1. Ti4AlC2Se [P-6m2]: DFT (r2SCAN) electronic density of states at the Fermi level N(EF) 0.23 per eV per atom
2. LaRhPt [Imma, no. 74]: DFT (r2SCAN) electronic density of states at the Fermi level N(EF) 0.65 per eV per atom
3. La2Au3Al5 [Ibam]: DFT (r2SCAN) electronic density of states at the Fermi level N(EF) 0.44 per eV per atom
4. HfRuGa2 [P21/m]: DFT (r2SCAN) electronic density of states at the Fermi level N(EF) 0.48 per eV per atom
5. Pd6BP [R-3, no. 148]: DFT (r2SCAN) electronic density of states at the Fermi level N(EF) 0.47 per eV per atom
6. La3Mg2Ag4 [C2/m]: DFT (r2SCAN) electronic density of states at the Fermi level N(EF) 0.60 per eV per atom
7. SrRhCuAs2 [I-4m2]: DFT (r2SCAN) electronic density of states at the Fermi level N(EF) 0.61 per eV per atom
8. Ca2TiPt7P3 [I-4m2, no. 119]: DFT (r2SCAN) electronic density of states at the Fermi level N(EF) 0.41 per eV per atom
9. Mg4Rh3Zn [I4/mmm]: DFT (r2SCAN) electronic density of states at the Fermi level N(EF) 0.26 per eV per atom
10. In5Sn [C2/m, no. 12]: DFT (r2SCAN) electronic density of states at the Fermi level N(EF) 0.43 per eV per atom
11. TiNb4Sn [Cmmm]: DFT (r2SCAN) electronic density of states at the Fermi level N(EF) 0.68 per eV per atom
12. NdRh3Si2 [Imma]: DFT (r2SCAN) electronic density of states at the Fermi level N(EF) 0.16 per eV per atom
13. CuSbTe [P213, no. 198]: DFT (r2SCAN) electronic density of states at the Fermi level N(EF) 0.51 per eV per atom
14. Rb3U2PuS6 [C2/m, no. 12]: r2SCAN+rVV10 electronic density of states at the Fermi level N(EF) 0.24 per eV per atom
15. V12WSn3 [Pmmm]: DFT (r2SCAN) electronic density of states at the Fermi level N(EF) 1.04 per eV per atom
16. Ca4Ag3Au2 [P-3m1, no. 164]: DFT (r2SCAN) electronic density of states at the Fermi level N(EF) 0.44 per eV per atom
17. AgGaAl2 [C2/c, no. 15]: DFT (r2SCAN) electronic density of states at the Fermi level N(EF) 0.33 per eV per atom
18. YNiRuB2 [I-4m2, no. 119]: DFT (r2SCAN) electronic density of states at the Fermi level N(EF) 0.30 per eV per atom
19. Ca2Mg3Ag2 [C2/m, no. 12]: DFT (r2SCAN) electronic density of states at the Fermi level N(EF) 0.46 per eV per atom
20. Mg3Cu2 [P-3m1]: DFT (r2SCAN) electronic density of states at the Fermi level N(EF) 0.46 per eV per atom
21. ZrRu4Zn2Ge [P4/mmm, no. 123]: DFT (r2SCAN) electronic density of states at the Fermi level N(EF) 0.71 per eV per atom
22. MnAg3Zn12 [P4/mmm, no. 123]: DFT (r2SCAN) electronic density of states at the Fermi level N(EF) 0.27 per eV per atom
23. LiVTe2 [C2/m, no. 12]: DFT (r2SCAN) electronic density of states at the Fermi level N(EF) 0.31 per eV per atom
24. Sr2Ni4ZnSb3 [P-4m2, no. 115]: DFT (r2SCAN) electronic density of states at the Fermi level N(EF) 0.53 per eV per atom
25. Hf2TiPd3 [Cmmm, no. 65]: DFT (r2SCAN) electronic density of states at the Fermi level N(EF) 0.73 per eV per atom
26. Zr2TiS4 [C2/m, no. 12]: DFT (r2SCAN) electronic density of states at the Fermi level N(EF) 0.38 per eV per atom
27. BaMg4Al [Pmma]: DFT (r2SCAN) electronic density of states at the Fermi level N(EF) 0.37 per eV per atom
28. ReAl12 [Im-3, no. 204]: DFT (r2SCAN) electronic density of states at the Fermi level N(EF) 0.19 per eV per atom
29. Nb6RhSb [Pm-3, no. 200]: DFT (r2SCAN) electronic density of states at the Fermi level N(EF) 1.30 per eV per atom
30. TaRuRhGa [I-4m2, no. 119]: DFT (r2SCAN) electronic density of states at the Fermi level N(EF) 0.26 per eV per atom
31. La2GaAl3 [Fmmm, no. 69]: DFT (r2SCAN) electronic density of states at the Fermi level N(EF) 0.52 per eV per atom
32. Sc4GaC2S [P-6m2, no. 187]: DFT (r2SCAN) electronic density of states at the Fermi level N(EF) 0.33 per eV per atom